First-principles data

1. trigonal MgI₂(0001)/rhombohedral Sb₂Te₂Se(0001) interface: r²SCAN+rVV10 with HSE06 band edges valence offset (film less substrate) -2.08 eV, conduction offset (film less substrate) 1.85 eV
2. interface of GaP₀.₄₃₇₅Sb₀.₅₆₂₅ with InAs₀.₉₃₇₅P₀.₀₆₂₅, (001) orientation, at the in-plane lattice constant of InP: HSE06+SOC electron barrier from the first layer into the second -0.846 eV, hole barrier from the first layer into the second 0.232 eV, calculated first layer's gap 1.00 eV, calculated second layer's gap 0.388 eV
3. NaCl-type ErAs(100)/cubic CaS(100) junction: r²SCAN+rVV10 shortest distance across 2.83 Å, interface dipole 1.22 eV
4. hexagonal Tm(0001) contact to rock-salt MgO(100): r²SCAN+rVV10 with HSE06 band edges (remark: this method failed a lab check: a barrier's change between two metals on one substrate; 4f levels left out) electron barrier 1.83 eV, hole barrier 4.86 eV